Relaxed structures from a DFT study of Si on Ga's site at the As core of the Frank partial of vacancy type in GaAs (F-43m)

They can include metastable forms and reference structures, such as a clean host or a free molecule. Learned potentials proposed many of the starting structures, and made any amorphous part.

The defect in the dipole's cell (As308Ga307Si, charge -1), relaxed in r2SCAN:
616
Lattice="21.3215 -21.2769 -1.8854 20.0624 21.2769 1.9412 0 0 16.0337" pbc="T T T"
As 23.972 -11.874 0.047
Ga 26.291 -11.04 0.025
As 26.294 -8.581 0.03
Ga 21.701 -7.75 0.05
Ga 28.542 -7.616 0.005
As 33.072 -7.459 0.03
Ga 14.804 -7.358 0.048
Ga 7.873 -6.615 0.042
Ga 35.275 -6.263 0.049
As 21.709 -5.304 0.05
As 28.515 -5.206 0.02
As 14.828 -4.92 0.038
Ga 24.01 -4.54 0.038
As 7.926 -4.157 0.034
Ga 30.559 -3.881 0.032
As 35.282 -3.735 0.047
Ga 3.367 -2.951 0.021
As 24.104 -2.106 0.036
Ga 29.547 -1.697 0.031
Ga 19.54 -1.166 0.046
Ga 26.368 -1.221 0.02
As 3.515 -0.468 0.012
As 37.711 -0.353 0.043
Ga 8.452 0.113 0.028
As 19.108 -18.34 0.087
Ga 21.497 -17.58 0.088
As 21.586 -15.115 0.068
Ga 23.945 -14.339 0.054
Ga 16.947 -14.094 0.074
As 17.002 -11.628 0.068
Ga 19.348 -10.943 0.062
Ga 12.433 -10.388 0.068
As 19.38 -8.492 0.06
As 12.445 -7.938 0.08
Ga 17.177 -4.318 0.057
Ga 10.275 -3.509 0.113
Ga 37.641 -2.85 0.051
As 17.22 -1.899 0.056
Ga 12.559 -0.598 0.196
Ga 14.976 2.134 0.224
As 12.636 1.785 0.85
As 10.335 -1.209 0.871
Ga 9.475 7.559 1.784
As 7.36 6.18 1.936
As 14.094 7.654 1.923
As 9.537 10.021 1.875
As 16.31 11.027 1.947
Ga 11.687 11.328 1.91
Ga 27.461 -14.29 2.029
As 27.475 -11.786 2.038
Ga 29.689 -10.626 2.012
As 29.764 -8.162 2.029
Ga 25.153 -7.764 2.037
Ga 31.895 -6.787 2.038
As 25.153 -5.312 2.039
Ga 27.413 -4.386 2.025
As 31.891 -4.275 2.038
As 4.495 -3.837 2.031
Ga 6.878 -3.144 2.021
Ga 34.057 -2.935 2.044
As 20.676 -2.009 2.047
As 27.731 -1.954 2.028
Ga 22.986 -1.245 2.04
As 7.044 -0.632 2.014
As 34.066 -0.304 2.036
Ga 4.75 0.314 2.036
Ga 38.958 0.455 2.042
Ga 31.876 0.997 2.027
As 22.994 1.183 2.042
Ga 25.301 1.958 2.03
As 4.964 2.817 2.009
As 32.158 3.48 2.018
Ga 7.386 3.596 2.004
Ga 34.544 4.036 2.02
As 25.305 4.365 2.02
As 18.546 4.532 2.04
Ga 27.65 4.936 2.017
Ga 20.832 5.311 2.024
As 34.653 6.523 2.01
As 27.728 7.368 2.002
As 20.851 7.75 1.99
Ga 30.106 7.876 2.005
Ga 23.164 8.489 1.994
Ga 16.338 8.585 1.96
As 30.127 10.332 1.996
As 23.192 10.931 1.979
Ga 25.532 11.618 1.987
Ga 18.615 11.87 1.961
As 25.57 14.061 1.978
As 18.641 14.326 1.951
Ga 20.983 15.11 1.961
As 21.052 17.569 1.952
As 22.676 -18.405 2.1
Ga 17.939 -17.486 2.09
As 25.118 -15.144 2.066
As 18.064 -15.006 2.078
Ga 20.426 -14.274 2.074
As 20.481 -11.809 2.065
As 13.548 -11.329 2.066
Ga 22.817 -11.042 2.053
Ga 15.898 -10.7 2.069
As 22.843 -8.583 2.051
As 15.919 -8.248 2.064
As 8.971 -7.564 2.05
Ga 18.266 -7.613 2.063
Ga 11.34 -7.008 2.091
As 18.29 -5.176 2.063
As 11.359 -4.571 2.096
Ga 20.604 -4.447 2.054
Ga 13.738 -4.103 2.074
As 13.799 -1.71 2.061
Ga 16.139 -1.083 2.094
As 16.276 1.314 2.094
Ga 18.531 2.103 2.063
Ga 13.995 5.258 2.123
As 11.575 4.737 2.538
As 12.755 1.496 3.365
As 10.851 6.876 3.664
Ga 12.896 8.274 3.904
As 12.893 10.708 3.922
Ga 15.131 11.771 3.95
As 15.15 14.249 3.941
As 17.505 17.601 3.944
As 19.976 20.88 3.933
Ga 26.277 -11.037 4.042
As 26.284 -8.576 4.045
Ga 28.518 -7.583 4.027
As 33.076 -7.47 4.041
Ga 7.865 -6.626 4.047
As 28.501 -5.184 4.037
Ga 24.012 -4.541 4.046
As 7.905 -4.157 4.04
Ga 30.556 -3.878 4.04
As 35.281 -3.736 4.046
Ga 3.345 -2.958 4.023
As 24.101 -2.107 4.047
Ga 29.544 -1.695 4.018
Ga 26.367 -1.227 4.04
As 3.454 -0.474 4.011
As 37.71 -0.351 4.046
Ga 1.137 0.398 4.002
As 30.537 0.502 4.037
Ga 35.362 0.517 4.031
As 26.403 1.154 4.043
Ga 21.869 2.024 4.049
Ga 15.041 2.108 4.02
As 8.558 2.594 4.031
As 35.619 3.05 4.028
Ga 3.75 3.654 3.988
As 28.739 4.122 4.04
As 21.922 4.458 4.034
Ga 31.127 4.486 4.035
Ga 24.227 5.199 4.04
Ga 17.434 5.348 4.042
As 31.214 6.944 4.014
Ga 33.578 7.489 4.016
As 24.275 7.628 3.999
As 17.441 7.781 3.984
Ga 26.614 8.283 3.985
Ga 19.736 8.589 3.995
As 26.644 10.714 3.984
As 19.749 11.036 3.972
Ga 29.017 11.261 3.998
Ga 22.076 11.801 3.98
As 22.118 14.255 3.97
Ga 24.472 14.973 3.98
Ga 17.468 15.131 3.953
Ga 19.876 18.403 3.95
As 19.104 -18.34 4.1
Ga 21.494 -17.579 4.103
As 21.581 -15.115 4.083
Ga 23.938 -14.338 4.072
Ga 16.946 -14.098 4.08
As 23.962 -11.872 4.062
As 17.001 -11.63 4.072
Ga 19.348 -10.944 4.07
Ga 12.447 -10.406 4.071
As 19.38 -8.493 4.066
As 12.466 -7.966 4.069
Ga 21.703 -7.751 4.057
Ga 14.82 -7.364 4.088
Ga 35.276 -6.265 4.055
As 21.711 -5.305 4.056
As 14.851 -4.93 4.096
Ga 17.197 -4.325 4.081
Ga 10.284 -3.657 4.136
Ga 37.639 -2.849 4.058
As 17.278 -1.908 4.084
Ga 19.58 -1.163 4.064
Ga 12.708 -0.801 4.078
Ga 8.22 0.082 4.08
As 19.574 1.268 4.09
As 15.175 4.502 4.082
Ga 11.035 3.066 4.244
As 10.346 -1.235 4.734
Ga 28.617 1.832 4.797
Ga 9.558 7.323 5.783
As 9.6 9.874 5.832
As 7.349 6.142 5.894
As 13.994 7.516 5.937
Ga 11.686 11.307 5.923
Ga 27.497 -14.312 6.041
As 27.49 -11.803 6.033
Ga 29.72 -10.673 5.959
As 29.777 -8.192 6.004
Ga 31.893 -6.784 6.037
Ga 27.41 -4.377 6.044
As 31.892 -4.269 6.044
As 4.473 -3.845 6.032
Ga 6.846 -3.166 6.044
As 27.746 -1.948 6.042
As 6.922 -0.637 6.048
As 34.13 -0.333 6.046
Ga 4.661 0.332 6.017
Ga 31.938 0.876 6.037
As 22.952 1.171 6.05
Ga 25.229 1.918 6.038
As 4.951 2.818 5.991
As 32.156 3.417 6.027
Ga 7.38 3.588 6
Ga 34.53 4.026 6.032
As 25.347 4.346 6.026
Ga 27.676 5.067 6.023
Ga 20.814 5.296 6.039
As 34.652 6.513 6.023
As 27.713 7.463 6.01
As 20.861 7.738 5.996
Ga 30.109 7.89 6.013
Ga 16.248 8.512 5.978
Ga 23.172 8.487 6.001
As 30.137 10.34 6.004
As 23.191 10.927 5.987
As 16.282 10.977 5.96
Ga 25.536 11.593 5.993
Ga 18.591 11.843 5.972
As 25.566 14.043 5.985
As 18.625 14.306 5.961
Ga 20.968 15.097 5.969
As 21.035 17.558 5.96
As 22.692 -18.404 6.109
Ga 17.937 -17.484 6.101
As 25.138 -15.147 6.07
As 18.06 -15.003 6.089
Ga 20.422 -14.272 6.086
As 20.477 -11.807 6.077
As 13.546 -11.326 6.085
Ga 22.813 -11.039 6.067
Ga 15.902 -10.721 6.082
As 22.84 -8.579 6.063
As 15.93 -8.276 6.083
Ga 25.149 -7.759 6.05
As 8.976 -7.568 6.054
Ga 18.273 -7.625 6.078
Ga 11.363 -7.087 6.08
As 25.151 -5.307 6.052
As 18.3 -5.191 6.081
As 11.408 -4.662 6.071
Ga 20.61 -4.457 6.067
Ga 13.74 -4.007 6.095
Ga 34.073 -2.949 6.052
As 20.676 -2.023 6.075
As 13.843 -1.561 6.123
Ga 22.983 -1.256 6.058
Ga 16.195 -1.034 6.083
Ga 38.946 0.456 6.059
As 16.065 1.369 6.126
Ga 18.395 2.111 6.075
As 18.515 4.537 6.065
Ga 13.904 5.063 6.071
As 12.107 3.423 6.391
As 10.366 -1.192 7.296
Ga 28.618 1.834 7.27
As 10.703 6.858 7.842
Ga 8.319 0.188 7.931
Ga 12.83 8.194 7.933
As 12.875 10.658 7.933
As 15.141 14.241 7.95
Ga 26.291 -11.041 8.043
As 26.293 -8.581 8.047
Ga 28.541 -7.615 8.023
As 33.072 -7.459 8.047
As 28.514 -5.206 8.037
As 7.919 -4.164 8.036
Ga 30.558 -3.881 8.049
Ga 10.286 -3.614 7.97
Ga 3.355 -2.954 8.038
Ga 29.546 -1.697 8.048
Ga 26.37 -1.221 8.041
As 3.478 -0.469 8.042
Ga 1.151 0.399 8.024
As 30.537 0.502 8.035
As 26.405 1.159 8.033
As 8.581 2.816 8.032
As 35.618 3.049 8.039
Ga 3.774 3.651 8
As 28.739 4.128 8.011
As 21.927 4.454 8.038
Ga 31.127 4.486 8.017
Ga 24.23 5.197 8.013
As 31.214 6.943 8.016
Ga 33.577 7.491 8.026
As 24.273 7.626 8.011
As 17.45 7.781 7.979
Ga 26.613 8.28 8.03
Ga 19.743 8.587 7.989
As 26.643 10.712 8.009
As 19.751 11.034 7.978
Ga 29.016 11.256 8.006
Ga 15.11 11.754 7.955
Ga 22.076 11.797 7.987
As 22.113 14.25 7.976
Ga 24.465 14.964 7.981
Ga 17.462 15.127 7.961
As 17.499 17.599 7.953
Ga 19.872 18.403 7.962
As 19.968 20.881 7.957
As 19.11 -18.34 8.106
Ga 21.501 -17.58 8.109
As 21.587 -15.115 8.088
Ga 23.947 -14.34 8.076
Ga 16.948 -14.095 8.095
As 23.972 -11.874 8.065
As 17.003 -11.629 8.09
Ga 19.349 -10.944 8.083
Ga 12.436 -10.402 8.093
As 19.382 -8.494 8.084
As 12.453 -7.953 8.104
Ga 21.703 -7.75 8.071
Ga 14.814 -7.373 8.08
Ga 7.873 -6.631 8.054
Ga 35.275 -6.263 8.067
As 21.712 -5.305 8.073
As 14.846 -4.936 8.082
Ga 24.012 -4.54 8.059
Ga 17.193 -4.326 8.083
As 35.281 -3.735 8.065
Ga 37.639 -2.85 8.071
As 24.107 -2.106 8.061
As 17.244 -1.906 8.102
Ga 19.559 -1.169 8.084
Ga 12.661 -0.583 8.076
As 37.708 -0.352 8.069
Ga 35.361 0.517 8.063
As 19.574 1.262 8.05
Ga 21.87 2.02 8.054
Ga 10.713 4.35 8.15
As 15.123 4.518 8.112
Ga 17.396 5.351 8.074
Ga 14.969 2.114 8.223
As 12.608 1.747 8.862
Ga 9.477 7.556 9.809
As 7.359 6.186 9.949
As 14.094 7.651 9.938
As 9.538 10.018 9.894
Ga 11.687 11.328 9.928
Ga 29.691 -10.628 10.032
As 29.764 -8.163 10.046
Ga 27.415 -4.386 10.042
As 4.507 -3.831 10.039
Ga 6.896 -3.154 10.035
As 27.735 -1.954 10.047
As 7.124 -0.642 9.981
Ga 4.796 0.316 10.013
Ga 31.876 0.997 10.045
Ga 25.301 1.958 10.047
As 4.972 2.82 10.019
As 32.159 3.48 10.037
Ga 7.386 3.609 10.026
Ga 34.544 4.035 10.042
As 25.305 4.365 10.038
Ga 27.65 4.934 10.035
Ga 20.831 5.309 10.041
As 34.654 6.521 10.035
As 27.728 7.367 10.019
As 20.849 7.747 10.007
Ga 30.107 7.873 10.022
Ga 23.163 8.487 10.011
Ga 16.338 8.582 9.977
As 30.128 10.328 10.014
As 23.191 10.929 9.996
As 16.308 11.024 9.964
Ga 25.532 11.614 10.002
Ga 18.614 11.867 9.979
As 25.568 14.059 9.99
As 18.638 14.323 9.969
Ga 20.979 15.107 9.979
As 21.044 17.566 9.969
As 22.692 -18.407 10.118
Ga 17.942 -17.488 10.109
As 25.125 -15.151 10.083
As 18.066 -15.008 10.097
Ga 20.428 -14.276 10.093
Ga 27.467 -14.293 10.052
As 20.483 -11.812 10.084
As 27.477 -11.789 10.055
As 13.545 -11.32 10.098
Ga 22.819 -11.044 10.072
Ga 15.898 -10.704 10.092
As 22.845 -8.585 10.07
As 15.919 -8.252 10.096
Ga 25.155 -7.765 10.055
As 8.965 -7.558 10.068
Ga 18.267 -7.615 10.087
Ga 11.32 -6.966 10.075
Ga 31.895 -6.787 10.055
As 25.156 -5.314 10.058
As 18.291 -5.177 10.093
As 11.324 -4.5 10.062
Ga 20.606 -4.448 10.078
As 31.89 -4.275 10.055
Ga 13.716 -4.106 10.092
Ga 34.056 -2.935 10.062
As 20.679 -2.011 10.084
As 13.709 -1.685 10.086
Ga 22.99 -1.245 10.066
Ga 16.106 -1.066 10.104
As 34.065 -0.304 10.056
Ga 38.961 0.456 10.069
As 22.994 1.183 10.06
As 16.266 1.323 10.107
Ga 18.532 2.1 10.075
As 18.544 4.528 10.057
Ga 13.997 5.256 10.132
As 11.581 4.716 10.537
As 12.757 1.461 11.406
As 10.856 6.856 11.682
Ga 12.896 8.267 11.921
As 12.893 10.704 11.938
Ga 28.518 -7.583 12.043
Ga 3.374 -2.953 12.045
Ga 29.547 -1.695 12.032
Si 12.597 -0.796 12.033
As 3.539 -0.471 12.029
Ga 8.375 0.08 12.005
Ga 1.192 0.394 12.019
As 8.555 2.607 12.039
As 35.62 3.049 12.048
Ga 3.768 3.643 12.015
As 31.213 6.945 12.033
Ga 33.576 7.495 12.04
As 24.276 7.629 12.016
As 17.439 7.776 12.001
Ga 26.615 8.286 12.002
Ga 19.735 8.587 12.012
As 26.645 10.718 12.001
As 19.751 11.036 11.99
Ga 29.019 11.263 12.014
Ga 15.131 11.769 11.967
Ga 22.078 11.802 11.997
As 15.151 14.249 11.958
As 22.124 14.258 11.986
Ga 24.48 14.976 11.996
Ga 17.47 15.131 11.971
As 17.507 17.601 11.962
Ga 19.88 18.403 11.972
As 19.981 20.88 11.97
As 19.112 -18.341 12.116
Ga 21.503 -17.584 12.121
As 21.585 -15.118 12.099
Ga 23.943 -14.342 12.089
Ga 16.947 -14.099 12.098
As 23.965 -11.876 12.078
As 17.002 -11.633 12.091
Ga 26.28 -11.04 12.06
Ga 19.349 -10.946 12.088
Ga 12.433 -10.359 12.087
As 26.286 -8.579 12.062
As 19.383 -8.496 12.086
As 12.435 -7.9 12.088
Ga 21.705 -7.753 12.075
As 33.078 -7.471 12.057
Ga 14.801 -7.352 12.104
Ga 7.877 -6.602 12.07
Ga 35.277 -6.265 12.071
As 21.714 -5.307 12.076
As 28.503 -5.184 12.054
As 14.821 -4.912 12.121
Ga 24.015 -4.543 12.064
Ga 17.175 -4.318 12.096
As 7.928 -4.133 12.059
Ga 30.558 -3.878 12.057
As 35.282 -3.736 12.063
Ga 10.292 -3.546 12.122
Ga 37.641 -2.849 12.076
As 24.107 -2.108 12.067
As 17.224 -1.897 12.105
Ga 19.544 -1.161 12.082
Ga 26.371 -1.226 12.059
As 37.71 -0.352 12.067
As 30.536 0.503 12.053
Ga 35.361 0.517 12.051
As 26.403 1.155 12.06
As 19.567 1.27 12.107
Ga 21.866 2.023 12.064
Ga 15.058 2.099 12.054
As 28.74 4.124 12.058
As 15.163 4.496 12.098
As 21.92 4.457 12.052
Ga 31.127 4.487 12.053
Ga 24.226 5.199 12.058
Ga 17.427 5.34 12.059
Ga 11.013 3.077 12.274
As 10.407 -1.185 12.701
Ga 28.617 1.834 12.814
Ga 9.563 7.316 13.809
As 9.603 9.87 13.848
As 7.356 6.137 13.914
Ga 11.687 11.306 13.94
Ga 29.72 -10.673 13.973
As 29.777 -8.192 14.02
Ga 4.792 0.308 14.045
As 4.978 2.809 14.016
As 32.156 3.417 14.045
Ga 7.4 3.579 14.039
Ga 34.529 4.026 14.049
As 25.348 4.348 14.043
Ga 27.676 5.071 14.04
As 34.652 6.514 14.042
As 13.999 7.525 13.955
As 27.715 7.468 14.027
As 20.863 7.741 14.013
Ga 30.111 7.897 14.031
Ga 16.252 8.519 13.995
Ga 23.175 8.492 14.018
As 30.134 10.349 14.023
As 23.197 10.934 14.004
As 16.286 10.982 13.976
Ga 25.542 11.605 14.011
Ga 18.595 11.849 13.989
As 25.578 14.057 14.003
As 18.633 14.311 13.978
Ga 20.978 15.104 13.987
As 21.055 17.565 13.976
As 22.699 -18.406 14.126
Ga 17.938 -17.486 14.116
As 25.142 -15.151 14.086
As 18.062 -15.005 14.105
Ga 20.423 -14.274 14.1
Ga 27.501 -14.316 14.059
As 20.479 -11.809 14.092
As 27.492 -11.806 14.05
As 13.539 -11.309 14.091
Ga 22.814 -11.04 14.082
Ga 15.897 -10.716 14.094
As 22.842 -8.581 14.08
As 15.922 -8.271 14.091
Ga 25.151 -7.76 14.067
As 8.977 -7.55 14.077
Ga 18.266 -7.621 14.089
Ga 11.346 -6.988 14.118
Ga 31.894 -6.786 14.053
As 25.154 -5.309 14.069
As 18.289 -5.186 14.091
As 11.339 -4.548 14.134
Ga 20.602 -4.456 14.079
Ga 27.412 -4.377 14.061
As 31.892 -4.271 14.061
Ga 13.679 -3.966 14.1
As 4.505 -3.83 14.054
Ga 6.889 -3.137 14.072
Ga 34.073 -2.951 14.069
As 20.665 -2.022 14.079
As 27.749 -1.948 14.06
As 13.688 -1.487 14.092
Ga 22.976 -1.254 14.068
Ga 16.096 -1.026 14.095
As 7.099 -0.628 14.056
As 34.128 -0.335 14.063
Ga 38.962 0.455 14.07
Ga 31.937 0.877 14.054
As 22.95 1.173 14.066
Ga 25.228 1.919 14.054
Ga 18.395 2.111 14.096
As 18.511 4.539 14.083
Ga 13.902 5.077 14.092
Ga 20.811 5.298 14.055
As 16.063 1.376 14.16
As 12.112 3.44 14.396
Ga 28.617 1.835 15.287
As 10.711 6.844 15.863
Ga 1.179 0.395 16.028
As 26.404 1.159 16.049
Ga 3.783 3.645 16.017
As 28.739 4.13 16.027
Ga 31.127 4.488 16.033
Ga 24.23 5.2 16.029
As 31.213 6.946 16.033
Ga 33.574 7.503 16.038
As 24.276 7.63 16.027
As 17.456 7.792 15.996
Ga 12.827 8.193 15.952
Ga 26.615 8.288 16.047
Ga 19.749 8.595 16.006
As 12.876 10.658 15.95
As 26.646 10.721 16.027
As 19.757 11.042 15.995
Ga 29.018 11.272 16.025
Ga 15.111 11.755 15.972
Ga 22.082 11.807 16.004
As 15.144 14.243 15.966
As 22.125 14.26 15.994
Ga 24.479 14.98 16.003
Ga 17.465 15.129 15.977
As 17.507 17.601 15.968
Ga 19.884 18.403 15.976
As 19.994 20.881 15.964
As 30.535 0.503 16.052
Ga 35.362 0.516 16.075
As 19.573 1.265 16.069
Ga 21.869 2.022 16.07
As 8.605 2.797 16.067
As 35.619 3.048 16.053
As 15.131 4.535 16.132
As 21.927 4.456 16.054
Ga 17.398 5.364 16.093
Ga 10.711 4.32 16.182
